{"formula": "NiBaF6", "sg": "R-3m", "xc": "r²SCAN", "density ρ [g/cm^3]": 4.78, "energy relative to competing phases [meV/atom]": -142, "cohesive energy [eV per atom]": 4.27}